First-principles data

[r²SCAN on r²SCAN+rVV10 geometries] bare Ru(0001), surface Ru atom (bonded to 9 Ru, and to Ti of the adsorbate; level with the adsorbate-free surface's top heavy atom) beside intact adsorbed TiF4, coverage 0.99 per nm²: Bader charge on Ru in the ground state = -0.32 e, q_Bader(Ru) with the core hole (hole charge included) = -0.58 e
[r²SCAN on r²SCAN+rVV10 geometries] RuAl(110) (clean surface), surface Ru atom (bonded to 6 Al and 4 Ru, and to C and Co of the adsorbate; level with the adsorbate-free surface's top heavy atom) beside intact adsorbed dicobalt hexacarbonyl tert-butylacetylene, surface coverage 1.00 nm⁻² (remark: partly dissociated, with a bond stretched by over 18%; at best metastable, as a reacted form is lower): Bader charge on Ru in the ground state = -1.53 e, q_Bader(Ru) with the core hole (hole charge included) = -1.45 e
[r²SCAN on r²SCAN+rVV10 geometries] clean β-Si3N4(10-10) surface, Ru atom (bonded to 10 C, and to Si of the surface) of intact adsorbed RuCp2, surface coverage 0.76 nm⁻²: Bader charge on Ru in the ground state = 0.48 e
[r2SCAN] an extra Ru atom in amorphous ZrSiO4, charge +4, mean over cells' lowest sites (remark: a learned potential made the glass): Bader charge on the Ru atom = 1.86 e, total magnetic moment = 3 μB